{"compound": "Cu₂AlBSe₄", "space_group": "I4̄", "system": "gap: HSE06, wavelength: 800, thickness: 500", "method": "r2SCAN with independent particles and HSE06's gap, at 800 nm", "sub-direct-gap refractive index n(800 nm)": 2.749, "optical birefringence at λ = 800 nm (provided ħω is below the direct bandgap)": 0.012}